Calculated properties

When cinnabar-type HgSe is calculated with r2SCAN+D3(BJ), the cell length a is 4.317 Å, the c is 9.808 Å, the density is 8.798 g/cm³ and the average distance from each atom to its closest neighbor is 2.518 Å. When HgSe (F-43m) is measured, the density is 8.26 g/cm³ (298 K).